DFT results

aminated m-HfO₂(001) (3.8 bridging NH₂, 3.8 bridging OH per nm²) with adsorbed CO₂, coverage 0.95 per nm², reacted: CH2NO2 (with NH2 from the surface, on Hf) | RPBE-D3//r2SCAN+rVV10 (remark: not checked against measurements; the surface is metastable, as it has a lower form; other products may be lower) | energy change on reactive adsorption of the gas-phase molecule (negative if exothermic): -0.55 eV